Computed values

We ran DFT-r2SCAN on rock-salt SnTe (Fm-3m) (+1.5% uniaxial strain along [111]) and found that its reflectance R at λ = 589 nm is 72.22 %, its refractive index at 589 nm is 2.975, its extinction coefficient k at 589 nm is 5.200, its refractive index at 193 nm is 1.550 and its extinction coefficient k at 193 nm is 1.662. As measured, unstrained SnTe (Fm-3m) has a refractive index of 6.5 (at 1000 nm, 298 K).
When FePtSe (P-3m1) (on the lattice of FeNiSe) is calculated with rev-vdW-DF2, the reflectance R at λ = 589 nm is 61.08 %, the refractive index at 589 nm is 3.238, the extinction coefficient k at 589 nm is 3.913, the refractive index at 193 nm is 1.775 and the extinction coefficient k at 193 nm is 1.998.
We ran DFT-PBEsol on AgAuIn8 (C222) and found that its reflectance R at λ = 589 nm is 85.79 %, its refractive index at 589 nm is 1.332, its extinction coefficient k at 589 nm is 5.661, its refractive index at 193 nm is 0.443 and its extinction coefficient k at 193 nm is 1.707.
We ran MS-PBEl on MoCuO₄ (P4/nbm) and found that its reflectance R at λ = 589 nm is 22.74 %, its refractive index at 589 nm is 2.722, its extinction coefficient k at 589 nm is 0.489, its refractive index at 193 nm is 2.100 and its extinction coefficient k at 193 nm is 1.416.
When TaRuPb₂O₆ (P4/mmm) is calculated with rMS-RPBEl, the reflectance R at λ = 589 nm is 27.55 %, the refractive index at 589 nm is 3.172, the extinction coefficient k at 589 nm is 0.327, the refractive index at 193 nm is 2.129 and the extinction coefficient k at 193 nm is 1.703.
When Ba2FePbS6 (P4/mmm) is calculated with DFT-r2SCAN, the reflectance R at λ = 589 nm is 39.96 %, the extinction coefficient k at 589 nm is 1.959, the refractive index at 193 nm is 1.809 and the extinction coefficient k at 193 nm is 1.481.
We ran WC on PbTe (P6₃/mmc) (uniaxially strained by -2% along [0001]) and found that its reflectance R at λ = 589 nm is 62.77 %, its refractive index at 589 nm is 4.655, its extinction coefficient k at 589 nm is 4.246, its refractive index at 193 nm is 0.523 and its extinction coefficient k at 193 nm is 1.782. Experiment gives unstrained PbTe (Fm-3m) a refractive index of 5.8.
We ran DFT-r2SCAN on CuAg₄Ba₂Ge₃ (P4̄m2) (under biaxial strain of +1% in the (001) plane) and found that its reflectance R at λ = 589 nm is 56.26 %, its refractive index at 589 nm is 2.123, its extinction coefficient k at 589 nm is 3.108, its refractive index at 193 nm is 1.216 and its extinction coefficient k at 193 nm is 1.734.
When AgC₄As₃ (Ima2) is calculated with r2SCAN+D3(BJ), the reflectance R at λ = 589 nm is 40.85 %, the refractive index at 589 nm is 3.035, the extinction coefficient k at 589 nm is 2.060, the refractive index at 193 nm is 1.610 and the extinction coefficient k at 193 nm is 1.554.
When BiTeSe₃ (P2₁/m) (at 6 GPa) is calculated with MS2, the reflectance R at λ = 589 nm is 56.82 %, the refractive index at 589 nm is 4.824, the extinction coefficient k at 589 nm is 3.281, the refractive index at 193 nm is 1.000 and the extinction coefficient k at 193 nm is 1.773.
When Cd3SbBr3 (Pm-3m) (-3.6% biaxial strain in the (111) plane, other dimensions held) is calculated with DFT-PBEsol, the reflectance R at λ = 589 nm is 29.33 %, the refractive index at 589 nm is 2.924, the extinction coefficient k at 589 nm is 1.074, the refractive index at 193 nm is 1.416 and the extinction coefficient k at 193 nm is 1.349.
We ran DFT-PBEsol on BiScO₄ (Cmmm) ((010)-plane biaxial strain: +1%, cell clamped out of plane) and found that its reflectance R at λ = 589 nm is 21.59 %, its refractive index at 589 nm is 2.616, its extinction coefficient k at 589 nm is 0.519, its refractive index at 193 nm is 1.948 and its extinction coefficient k at 193 nm is 1.496.